With r2SCAN meta-GGA, we obtain for L12 Sn$_3$La a net magnetic moment of 0.00 μB per atom.

Calculations on Zr6FeGa2 (P-62m) with DFT (PBE) yield a net magnetic moment of 0.00 μB per atom.

With DFT (PBE), we obtain for CeCs$_2$Cl$_6$ (I4/m) a net magnetic moment of 0.00 μB per atom.

Calculations on Sn$_9$Pd$_2$K$_4$ (I4mm) with DFT (PBE) yield a net magnetic moment of 0.00 μB per atom.

Calculations on Sn$_6$MoLi$_2$ (I4/m) with r2SCAN meta-GGA yield a net magnetic moment of 0.00 μB per atom.

With r2SCAN+rVV10, we obtain for Mn$_2$Sb$_3$O$_{10}$ (C2/m) a net magnetic moment of 0.00 μB per atom.

Calculations on TiTlF$_6$ (R$\bar{3}$) with r2SCAN meta-GGA yield a net magnetic moment of 0.00 μB per atom.

Calculations on Sr2BN2(N3) (P2/m) with r2SCAN meta-GGA yield a net magnetic moment of 0.00 μB per atom.